Simulation summary

* gas-phase dissociative ionization e⁻ + Hdmpd → CH3CCHC(CH2)CH3 + CH3⁺ + 2 e⁻, parent molecule: 2,4-dimethyl-1,3-pentadiene: CCSD(T)//ωB97X-D3(BJ) thermochemical threshold energy at 0 K 13.87 eV
* gas-phase dissociative ionization e⁻ + TaF5(NCMe) → TaF4(NCMe)⁺ + F + 2 e⁻, NCMe: acetonitrile: ωB97M-V//ωB97X-D3(BJ) (remark: not checked against measurements) thermochemical threshold energy at 0 K 12.29 eV
* gas-phase dissociative electron attachment e⁻ + AlHEt2 → AlEt2⁻ + H: r2SCAN-D4//ωB97X-D3(BJ) (remark: not checked against measurements) thermochemical threshold energy at 0 K 2.59 eV
* the gas-phase ion-pair formation e⁻ + SnH2(NH2)2 → SnH(NH2)2⁺ + H⁻ + e⁻: CCSD(T)//ωB97X-D3(BJ) (remark: not checked against measurements) thermochemical threshold energy at 0 K 8.99 eV
* ionizing collision of an electron with a free InI molecule yielding In + I⁺ + 2e: r2SCAN-D4//ωB97X-D3(BJ) (remark: not checked against measurements) thermochemical threshold energy at 0 K 13.65 eV
* gas-phase electron-impact dissociative ionization InH₃(CO) + e⁻ → H⁺ + InH₂(CO) + 2e⁻: CCSD(T)//ωB97X-D3(BJ) (remark: not checked against measurements) thermochemical threshold energy at 0 K 16.69 eV
* the gas-phase dissociative electron attachment e⁻ + SnH2(PH3) → SnH(PH3) + H⁻: PBE0-D3(BJ)//ωB97X-D3(BJ) (remark: not checked against measurements) thermochemical threshold energy at 0 K 1.98 eV
* loss of F⁻ from GeFI₂ on gas-phase electron attachment to leave neutral GeI₂: B2GP-PLYP-D3(BJ)//ωB97X-D3(BJ) (remark: not checked against measurements) thermochemical threshold energy at 0 K 0.07 eV
* electron-induced heterolytic cleavage of an isolated H₂NCH₂CH₂NH₂ molecule into CH₂NH₂⁺ and CH₂NH₂⁻ ions, parent molecule: ethylenediamine: B2GP-PLYP-D3(BJ)//ωB97X-D3(BJ) (remark: not checked against measurements) thermochemical threshold energy at 0 K 9.95 eV
* gas-phase dissociative ionization e⁻ + AlMe2(NiPr2) → AlMe(NiPr2) + CH3⁺ + 2 e⁻: r2SCAN-D4//ωB97X-D3(BJ) (remark: not checked against measurements) thermochemical threshold energy at 0 K 13.40 eV
* the gas-phase dissociative ionization e⁻ + WCl3 → WCl2⁺ + Cl + 2 e⁻: PBE0-D3(BJ)//ωB97X-D3(BJ) (remark: not checked against measurements) thermochemical threshold energy at 0 K 12.45 eV
* polar dissociation of an isolated SiCl(OSiH₃) molecule to Si(OSiH₃)⁺ and Cl⁻ by electron impact: B2GP-PLYP-D3(BJ)//ωB97X-D3(BJ) (remark: not checked against measurements) thermochemical threshold energy at 0 K 7.27 eV